Formula, Space group, Case, Method, Remark, Result
PtTeSe₄, "C2/m, monoclinic", "As_Se, Wyck. 4i, x/a = 0.38, y/b = 0, z/c = 0.09", DD-RSH-CAM, -, ε(0/-) − Ev 0.00 eV; Ec − ε(0/-) 0.32 eV
(0 1 1) GaIrS surface, "Pmn2₁, orthorhombic", "top layer a half-occupied layer of S, then Ga and Ir, from the bulk band edges", r²SCAN, -, conduction band minimum below the vacuum level 4.73 eV
TlAlSiO₄, "Pnma, orthorhombic", P_Si, r2SCAN with HSE06 band edges, -, ε(+/0) − Ev 4.78 eV; Ec − ε(+/0) 0.04 eV
(0 0 1) Cu₂CdSiS₄ surface, "I4̄2m, tetragonal", "top layer a half-occupied layer of Cu, then 2 S, from the bulk band edges", HSE06, -, conduction band minimum below the vacuum level 3.32 eV
Sr₂CuSi₂O₇, "P4̄2₁m, tetragonal", -, r²SCAN, -, formation energy relative to the convex hull 37 meV per atom; cohesive energy of the solid 5.88 eV/atom; mass density 4.05 g/cm3
Nb₀.₅Ta₀.₅S₃, "P2₁/m, monoclinic", random substitutional alloy, r2SCAN+rVV10, -, alloy formation energy relative to the end members -2.6 meV per atom; ΔH_mix/[x(1 − x)] -0.041 eV per shared site; mass density 5.15 g/cm3; unit-cell volume increase over the Vegard value 0.0 %
(0 1 0) CdBeTe₂ surface, "Pmc2₁, orthorhombic", "top layer Cd, then Te, from the bulk band edges", r2SCAN+rVV10, -, ionization potential 5.12 eV
chalcopyrite GaAlP₂, -, Co_Ga, r2SCAN with HSE06 band edges, -, ZPL energy for electron capture by the 0 charge state 1.65 eV; relaxation energy for electron capture in charge state 0 0.17 eV; average phonon energy ⟨ħω⟩ for electron trapping at a defect of charge 0 40 meV; lower bound on the Huang–Rhys factor S for electron capture in charge state 0 4.1; classical electron capture barrier ΔEb (initial charge 0) 3.34 eV; emission peak energy for radiative electron capture in charge state 0 1.49 eV
Na(H3PO4)(HSO4), P21, -, HSE06, -, calculated electronic band gap of a single layer 7.26 eV
diamond cubic Si, "Fd3̄m, cubic", As_Si–S_Si complex, HSE06, shallow levels aren't counted, maximum stable defect charge q 1 e; minimum stable charge 0 e
Bi₂O₂S, "Pnnm, orthorhombic", -, r²SCAN, -, calculated band gap 1.23 eV
rutile TiO2, P42/mnm, interstitial Ta, DD-RSH-CAM, -, ε(5+/4+) − Ev 3.29 eV; Ec − ε(5+/4+) 0.78 eV
(1 3 0) BaCuScSeS₂ surface, "Cmcm, orthorhombic", "top layer Cu, then Ba", r²SCAN, -, "Cu surface-atom displacement along the outward normal, referenced to the slab center -0.45 Å"
As₂Se₃, "P1̄, triclinic", Asᵢ, DD-RSH-CAM, -, ε(+/0) − Ev 1.14 eV; Ec − ε(+/0) 1.01 eV; ε(0/-) − Ev 1.25 eV; Ec − ε(0/-) 0.89 eV
Ca₇NbSi₂N₉, "P2₁/m, monoclinic", -, r²SCAN, -, formation energy relative to the convex hull 0.0 meV per atom; cohesive energy of the solid 5.26 eV/atom; mass density 3.46 g/cm3
(0 1 0) Rh₂Al₉ surface, "P2₁/c, monoclinic", "top layer Al, then Al", r²SCAN, -, vacuum work function 4.33 eV